Computed values

Formula & Space group & Method & ħω_p [eV] & Root mean square (RMS) electron velocity on the Fermi surface [×10⁵ m/s] & Product of electrical resistivity ρ and carrier mean free path λ [×10⁻¹⁶ Ω m²] & ω_p,min [eV] & Maximum plasma frequency [eV] & Product of bulk resistivity and mean free path (ρ_0λ) along the optimal axis [×10⁻¹⁶ Ω m²] \\
\hline
ZrRu₂ & P6₃/mmc & r2SCAN & 2.78 & 2.27 & 15.7 & 2.54 & 3.19 & 12.9 \\